First-principles data

The reaction Zn-O + H2 → Zn-H + H-O of one molecule with one Zn-O bond in amorphous ZnSnO3 network (at one 2.07 Å bond picked for a low transition state, with the attacked Zn bonded to 4 O, and the leaving O to 3 Zn and 1 Sn at angles of 97°, 111° and 125° to the bond) was studied in transition-state theory on r2SCAN+rVV10 (remark: not checked against measurements; a learned potential made the glass; other bonds change too; reducing the cations instead may be far more favourable; no tunnelling or back reaction), where its log10 of the attempt frequency in s⁻¹ at 25 °C, including the zero-point energy factor equals 13.2, its log10 of the attempt frequency in s⁻¹ at 400 °C, including the zero-point energy factor equals 12.8 and its log10 of the attempt frequency in s⁻¹ at 900 °C, including the zero-point energy factor equals 12.6.

Within transition-state theory on r2SCAN+rVV10, the reaction Si-Si + HBr → Si-Br + H-Si of one molecule with one Si-Si bond in amorphous SiOₓ with x = 1.75 (modelled as Si40O70) (at one 2.32 Å bond picked for a low transition state, with the attacked Si bonded to 3 O and 1 Si, and the leaving Si to 3 O and 1 Si at angles of 104°, 114° and 115° to the bond) (remark: not checked against measurements; the glass is a bond-switching model; other bonds change too; no tunnelling or back reaction) is found to have a log10 of the attempt frequency in s⁻¹ at 900 °C, including the zero-point energy factor of 12.0.

Within transition-state theory on r2SCAN+rVV10, the reaction Si-C + HCl → Si-Cl + H-C of one molecule with one Si-C bond in non-crystalline SiC hydrogenated to 42 at.% H (cell formula Si40C44H60) (at one 1.92 Å bond picked as typical, with the attacked Si bonded to 4 C, and the leaving C to 2 H and 2 Si at angles of 103°, 109° and 120° to the bond) (remark: not checked against measurements; the glass is a bond-switching model; no tunnelling or back reaction) is found to have a log10 of the attempt frequency in s⁻¹ at 25 °C, including the zero-point energy factor of 14.0, a log10(k/s⁻¹) at 400 °C, with the molecule already next to the bond of 10.3, a log₁₀ of the pseudo-first-order rate constant per bond in s⁻¹, in equilibrium with gas at 1 bar and 400 °C of -16.2, a log10 of the attempt frequency in s⁻¹ at 400 °C, including the zero-point energy factor of 13.5, a log10(k/s⁻¹) at 900 °C, with the molecule already next to the bond of 11.5 and a log₁₀ of the pseudo-first-order rate constant per bond in s⁻¹, in equilibrium with gas at 1 bar and 900 °C of -7.0.

Within transition-state theory on r2SCAN+rVV10, the reaction As-As + HF → As-F + H-As of one molecule with one As-As bond in amorphous As2Se3 network (at one 2.52 Å bond picked as typical, with the attacked As bonded to 2 Se and 1 As, and the leaving As to 2 Se and 1 As at angles of 93° and 106° to the bond) (remark: not checked against measurements; a learned potential made the glass; the highest of 3 saddles; a higher saddle may lie on the way; no tunnelling or back reaction) is found to have a log10 of the attempt frequency in s⁻¹ at 25 °C, including the zero-point energy factor of 14.4, a log10(k/s⁻¹) at 400 °C, with the molecule already next to the bond of 2.6, a log₁₀ of the pseudo-first-order rate constant per bond in s⁻¹, in equilibrium with gas at 1 bar and 400 °C of -3.8, a log10 of the attempt frequency in s⁻¹ at 400 °C, including the zero-point energy factor of 13.6, a log10(k/s⁻¹) at 900 °C, with the molecule already next to the bond of 7.1 and a log₁₀ of the pseudo-first-order rate constant per bond in s⁻¹, in equilibrium with gas at 1 bar and 900 °C of 0.6.

Within transition-state theory on r2SCAN+rVV10, the reaction B-N + HCl → B-Cl + H-N of one molecule with one B-N bond in threefold-coordinated (sp²) amorphous BN (at one 1.44 Å bond picked as typical, with the attacked B bonded to 3 N, and the leaving N to 3 B at angles of 110° and 119° to the bond) (remark: not checked against measurements; the glass is a bond-switching model; the highest of 2 saddles; a higher saddle may lie on the way; no tunnelling or back reaction) is found to have a log10 of the attempt frequency in s⁻¹ at 900 °C, including the zero-point energy factor of 12.8.

The reaction Ge-Se + HF → Ge-F + H-Se of one molecule with one Ge-Se bond in amorphous GeSe (at one 2.55 Å bond picked for a low transition state, with the attacked Ge bonded to 2 Se, and the leaving Se to 2 Ge at an angle of 107° to the bond) was studied in transition-state theory on r2SCAN+rVV10 (remark: not checked against measurements; a learned potential made the glass; the attacked bond doesn't fully break; no tunnelling or back reaction), where its log10 of the attempt frequency in s⁻¹ at 25 °C, including the zero-point energy factor equals 14.4, its log10(k/s⁻¹) at 400 °C, with the molecule already next to the bond equals 8.6, its log₁₀ of the pseudo-first-order rate constant per bond in s⁻¹, in equilibrium with gas at 1 bar and 400 °C equals 4.4, its log10 of the attempt frequency in s⁻¹ at 400 °C, including the zero-point energy factor equals 13.4, its log10(k/s⁻¹) at 900 °C, with the molecule already next to the bond equals 10.4 and its log₁₀ of the pseudo-first-order rate constant per bond in s⁻¹, in equilibrium with gas at 1 bar and 900 °C equals 5.2.

Within transition-state theory on r2SCAN+rVV10, the reaction Si-O + H2S → Si-SH + H-O of one molecule with one Si-O bond in Si32C16O48H32 model of organosilicate glass (SiCOH) in which one bridge in four is CH2 (at one 1.63 Å bond picked for a low transition state, with the attacked Si bonded to 3 O and 1 C, and the leaving O to 2 Si at an angle of 138° to the bond) (remark: not checked against measurements; the glass is a bond-switching model; rough, as the saddle's unstable mode wasn't resolved; no tunnelling or back reaction) is found to have a log10 of the attempt frequency in s⁻¹ at 25 °C, including the zero-point energy factor of 10.2, a log10(k/s⁻¹) at 400 °C, with the molecule already next to the bond of -4.0, a log₁₀ of the pseudo-first-order rate constant per bond in s⁻¹, in equilibrium with gas at 1 bar and 400 °C of -7.7, a log10 of the attempt frequency in s⁻¹ at 400 °C, including the zero-point energy factor of 10.7, a log10(k/s⁻¹) at 900 °C, with the molecule already next to the bond of 2.4 and a log₁₀ of the pseudo-first-order rate constant per bond in s⁻¹, in equilibrium with gas at 1 bar and 900 °C of -2.4.

Within transition-state theory on r2SCAN+rVV10, the reaction Si-CH3 + H2S → Si-SH + CH4 of one molecule with one Si-CH3 bond in carbon-doped oxide (SiCOH) with one CH3 per Si (amorphous Si22C22O33H66 model) (at one 1.85 Å bond picked for a low transition state, with the attacked Si bonded to 2 O and 2 C, and the leaving C to 3 H and 1 Si at angles of 111°, 111° and 113° to the bond) (remark: not checked against measurements; the glass is a bond-switching model; no tunnelling or back reaction) is found to have a log10 of the attempt frequency in s⁻¹ at 900 °C, including the zero-point energy factor of 12.0.